Computed values

Compound & System & Functional & Remark & Ground-state Bader charge of Cu [e] & Atoms-in-molecules (AIM) charge on Cu with the core vacancy present and its charge counted [e] \\
\hline
adsorbate-free Cu(111) & surface Cu atom (bonded to 9 Cu, and to N of the adsorbate; 0.3 Å above the adsorbate-free surface's top heavy atom; one of 2 alike) beside intact adsorbed Zr(NMe2)4, θ = 0.67 nm⁻² & r2SCAN on r2SCAN+rVV10 geometries & - & 0.09 & 0.59 \\
pristine Cu2O(111) & surface Cu atom (bonded to O, and to Cl of the adsorbate; 0.6 Å below the adsorbate-free surface's top heavy atom) beside reacted SiHCl3 (split into Cl2HSi (on Cu and O) and Cl (on Cu)), θ = 0.81 nm⁻² & r2SCAN on r2SCAN+rVV10 geometries & another termination may be more stable; the surface is metastable, as it has a lower form; includes a rearrangement of the slab; other products may be lower & 0.49 & 1.03 \\